Computed values

| crystal | case | theory | remark | Hf-177 isotropic HFCC [MHz] | ¹⁷⁷Hf dipolar HFC A_dip (A∥ = A_iso + 2A_dip) [MHz] |
|---|---|---|---|---|---|
| monoclinic HfO2 | substitutional Nb on the Hf site paired with the O vacancy, charge 0, spin 1/2, on the O site with 4 Hf at a mean 2.20 Å, about C1 symmetry, nucleus: Hf with 7 O at 2.04 to 2.24 Å, 3.56 Å from the atom with the most spin | r2SCAN on HSE06 geometries | hardly checked against measurements for such a metal; the isotropic part lacks core polarization | 9.04 | 0.35 |